Computed values

Calculations on niobium telluride (Nb$_5$Te$_4$) [I4/m] with DFT-r2SCAN yield a density of 8.11 g/cm³, an energy above competing phases of 17 meV/atom, a cohesive energy of 5.03 eV/atom and a states at Fermi level of 0.57 per eV per atom.
Calculations on BaOs2P2 [I4/mmm] with DFT-r2SCAN yield a calculated band gap of 0.00 eV.
With DFT-HSE06, we obtain for KBiC$_2$O$_6$ [C2/c] a calculated least direct gap of 5.64 eV, a calculated band gap with spin-orbit coupling of 4.73 eV, a density of 4.18 g/cm³ and an energy above competing phases of -26 meV/atom.
With DFT-r2SCAN, we obtain for potassium palladium boride (K$_3$Pd$_7$B$_2$) [R$\bar{3}$m] a spin polarisation of the current, negative for the minority spin of 0.0 %, a lowest plasma frequency of any direction of 2.66 eV, a highest plasma frequency of any direction of 3.45 eV, a resistivity times mean free path of 29.0 10⁻¹⁶ Ω m², a resistivity times mean free path, along the best axis of 26.4 10⁻¹⁶ Ω m² and a resistivity times mean free path, along the worst axis of 36.3 10⁻¹⁶ Ω m².